Simulation summary

| compound | case | theory | remark | result |
|---|---|---|---|---|
| amorphous In-Ga-Zn oxide (In:Ga:Zn = 3:2:1) | In atom (neighbours O at 2.09, 2.12, 2.13, 2.20 and 2.23 Å; nearest metal Ga at 3.27 Å), defect-free, quenched sample 6 | r2SCAN ΔSCF | not checked against measurements; a learned potential made the glass | indium 3d core-level binding energy minus its mean value in the film without defects 0.21 eV |
| a-Al2O3 on a-In3GaZn2O8 | In atom (bonded to 5 O at 2.04 to 2.48 Å; 4.1 Å from the defect's centre; 1.1 Å into the amorphous In3GaZn2O8 from the interface) at an O vacancy with added H (charge +3; 1.2 Å into the amorphous In3GaZn2O8 from the interface) in a stack | HSE06 ΔSCF | atoms' shifts narrowly missed their lab check; one small model of the interface; includes a wider rearrangement of the stack; atoms move off their sites; the passivant doesn't stay bonded at the defect | ΔEB(In 3d) referenced to the average line position inside the a-In3GaZn2O8 layer without the defect 1.27 eV |
| amorphous In-Ga-Zn oxide (In:Ga:Zn = 1:2:1) | In atom (neighbours O at 2.14, 2.15, 2.19 and 2.25 Å; H at 1.76 Å; nearest metal Ga at 3.22 Å; 1.76 Å from the defect) at an O vacancy holding one H (charge -1; as H on metal; the missing O was bonded to 1 In, 1 Ga and 1 Zn; nearest metals Zn at 1.7 Å, Ga at 1.9 Å, In at 2.6 Å, Ga at 3.0 Å and Ga at 3.4 Å) | r2SCAN ΔSCF | not checked against measurements; a learned potential made the glass; it may ionize in a larger cell; metals trap two of the electrons, and in HSE06 such forms are almost never as stable as charge +1; without the cell's charged background, about 0.2 eV higher per unit of positive charge | indium 3d core-level binding energy minus its mean value in the film without defects -0.13 eV |
| amorphous In-Zn oxide (In:Zn = 1:2) | In atom (with a share of the trapped electrons; neighbours O at 2.09, 2.19, 2.23 and 2.26 Å; nearest metal Zn at 2.94 Å; 1.9 Å from the defect) at an O vacancy (charge 0; the missing O was bonded to 1 In and 2 Zn; nearest metals Zn at 1.6 Å, Zn at 1.6 Å, In at 1.9 Å, Zn at 3.3 Å and Zn at 3.4 Å) | r2SCAN ΔSCF | not checked against measurements; a learned potential made the glass | indium 3d core-level binding energy minus its mean value in the film without defects 0.09 eV |
| amorphous InGaZnO_x (In/Ga/Zn molar ratio 10/1/1) | In atom (with a share of the trapped electrons; neighbours O at 2.15, 2.20, 2.28 and 2.33 Å; nearest metal Ga at 2.78 Å; 1.67 Å from the defect) at an O vacancy (charge 0; the missing O was bonded to 2 In and 1 Ga; nearest metals In at 1.7 Å, Ga at 1.8 Å, In at 2.6 Å, Zn at 3.7 Å and Ga at 3.8 Å) | LAK ΔSCF on r2SCAN geometries | not checked against measurements; a learned potential made the glass | indium 3d core-level binding energy minus its mean value in the film without defects 0.29 eV |
| amorphous In-Ga-Zn oxide (In:Ga:Zn = 3:1:1) | In atom (neighbours O at 2.09, 2.12, 2.14 and 2.21 Å; H at 1.75 Å; nearest metal Ga at 3.11 Å; 1.75 Å from the defect) at an O vacancy with one H 2.2 Å away (charge -1; as H on metal; the missing O was bonded to 4 In; the metals nearest to the vacant site are In at 1.8 Å, In at 2.0 Å, In at 2.4 Å, In at 2.6 Å and In at 3.7 Å) | HSE06 ΔSCF on r2SCAN geometries | not checked against measurements; a learned potential made the glass; it may ionize in a larger cell; metals trap two of the electrons, and in HSE06 such forms are almost never as stable as charge +1; without the cell's charged background, about 0.2 eV higher per unit of positive charge | indium 3d core-level binding energy minus its mean value in the film without defects -0.16 eV |
| indium zinc oxide (amorphous, 2 In per 1 Zn) | In atom (with a share of the trapped electrons; neighbours O at 2.11, 2.14, 2.17 and 2.19 Å; nearest metal In at 2.92 Å; 4.39 Å from the defect) at interstitial H (charge -1; as a hydroxyl; nearest metals Zn at 2.5 Å, Zn at 2.6 Å, Zn at 2.6 Å, In at 2.7 Å and In at 2.8 Å) | HSE06 ΔSCF on r2SCAN geometries | not checked against measurements; a learned potential made the glass; it may ionize in a larger cell; metals trap two of the electrons, and in HSE06 such forms are almost never as stable as charge +1; without the cell's charged background, about 0.2 eV higher per unit of positive charge | indium 3d core-level binding energy minus its mean value in the film without defects -0.21 eV |
| amorphous InGaZnO_x (In/Ga/Zn molar ratio 2/1/2) | In atom (with a share of the trapped electrons; neighbours O at 2.02, 2.06 and 2.16 Å; nearest metal Zn at 2.70 Å; 1.62 Å from the defect) at an O vacancy (charge 0; the missing O was bonded to 1 In, 1 Ga and 1 Zn; nearest metals Ga at 1.6 Å, In at 1.6 Å, Zn at 2.0 Å, In at 3.3 Å and Zn at 3.4 Å) | HSE06 ΔSCF on r2SCAN geometries | not checked against measurements; a learned potential made the glass | indium 3d core-level binding energy minus its mean value in the film without defects 0.00 eV |
| indium gallium oxide (amorphous, 2 In per 1 Ga) | In atom (with a share of the trapped electrons; neighbours O at 2.18, 2.20, 2.23 and 2.27 Å; nearest metal Ga at 2.64 Å; 2.55 Å from the defect) at interstitial H (charge -1; as a hydroxyl; nearest metals In at 2.6 Å, In at 2.8 Å, In at 2.8 Å, In at 2.8 Å and Ga at 2.8 Å) | HSE06 ΔSCF on r2SCAN geometries | not checked against measurements; a learned potential made the glass; metals trap two of the electrons, and in HSE06 such forms are almost never as stable as charge +1; includes a lasting rearrangement of the glass; without the cell's charged background, about 0.2 eV higher per unit of positive charge | indium 3d core-level binding energy minus its mean value in the film without defects 0.10 eV |
| amorphous InGaZnO_x (In/Ga/Zn molar ratio 2/3/1) | In atom (with a share of the trapped electrons; neighbours O at 2.10, 2.12 and 2.15 Å; nearest metal In at 2.72 Å; 2.02 Å from the defect) at an O vacancy (charge 0; the missing O was bonded to 3 In; nearest metals In at 1.8 Å, In at 2.0 Å, In at 2.5 Å, Zn at 3.4 Å and Ga at 3.5 Å) | r2SCAN ΔSCF | not checked against measurements; a learned potential made the glass | indium 3d core-level binding energy minus its mean value in the film without defects -0.24 eV |
| a-SiO2 on a-InGaZnO4 | In atom (bonded to 4 O at 2.02 to 2.19 Å and 1 N at 2.28 Å; bonded to the added N; 0.1 Å into the amorphous InGaZnO4 from the interface) at an O vacancy with added N (charge +1; 0.3 Å into the amorphous InGaZnO4 from the interface) in a stack | r2SCAN ΔSCF on HSE06 geometries | atoms' shifts narrowly missed their lab check; one small model of the interface; includes a wider rearrangement of the stack | change in the same atom's In 3d binding energy on introducing the defect 0.13 eV |
| amorphous InGaZnO4 (cooled at 3 K/ps) | metal with a share of the trapped electrons at interstitial H (charge -1; with two electrons trapped on metals) | r2SCAN ΔSCF | not checked against measurements; a learned potential made the glass; without the cell's charged background, about 0.2 eV higher per unit of positive charge; most sites may ionize in a larger cell; some sites aren't minima in HSE06; most sites include a lasting rearrangement of the glass; most sites are probably less stable than at charge +1 | average In 3d chemical shift at 33 indium sites from the mean indium binding energy in the defect-free film -0.50 eV; lowest shift in In 3d core-electron binding energy (ΔCEBE) among 33 indium sites, measured from the indium mean in the defect-free film -1.22 eV; highest indium 3d binding-energy shift among the 33 sites occupied by indium, with that element's mean in the defect-free film taken as zero -0.05 eV; average In 3d chemical shift for indium bonded to 3 O (8 sites, relative to the mean indium binding energy in the defect-free film) -0.58 eV; average In 3d chemical shift for indium bonded to 4 O (18 sites, relative to the mean indium binding energy in the defect-free film) -0.43 eV; average In 3d chemical shift for indium bonded to 5 O (7 sites, relative to the mean indium binding energy in the defect-free film) -0.59 eV |